- TaNb₂VS₁₀ (#6): PET-MAD-S 1.6+D3(BJ) (machine-learned potential) E_form -0.83 eV/atom
- Sr₆HfO₈ (#225): DFT (PBEsol) E_form -3.00 eV/atom